We ran PBE0-D3(BJ) on the gas-phase reaction ZrI4 → ZrI3 + I and found that its Zr-I distance to the leaving ligand in the reactant is 2.676 Å, its total Wiberg-Mayer bond order to the leaving ligand is 1.17, its relaxed force constant of the bond that breaks is 172 N/m, its Bader charge on the leaving ligand in the reactant is -0.49 e and its electronic dissociation energy to unrelaxed fragments is 379 kJ/mol.